Calculated properties

| Compound | Space group | Case | Functional | Result |
|---|---|---|---|---|
| TaCrPt₆ | P6̄m2 | - | HSE | V/N 15.3 Å³/atom |
| TaOsP | Pnma | - | r²SCAN | V/N 14.2 Å³/atom |
| La2NiVO6 | R-3 | at 1.5 GPa | LDA | net magnetization 0.10 μ_B/atom |
| WC₂ | R3̄m | - | HSE | calculated band gap 0.00 eV |
| GeMnSe₄ | C2/m | - | r²SCAN | electronic DOS in a window of about ±0.2 eV centered on the Fermi energy 0.217 states/eV per atom; spin polarisation in the vicinity of the Fermi level 18.26 %; maximum local spin moment 3.261 μB |
| Cs₂CdTiO₄ | I4̄ | - | DD-r2SCANH | calculated direct band gap 6.395 eV |
| GaAlP2 | C2/m | - | SG4 | isotropic shear modulus μ (Hill approximation) 45.70 GPa; Young's modulus (Voigt–Reuss–Hill average) 115.1 GPa; Voigt-Reuss-Hill Poisson ratio ν_VRH 0.259; Vickers hardness (empirical model) 6.901 GPa; longitudinal sound velocity v_l (polycrystalline) 6.595 km/s |
| ZrRuCo₄ | F4̄3m | +2% biaxial strain parallel to (001), zero out-of-plane strain | BEEF-vdW | calculated band gap 0.00 eV |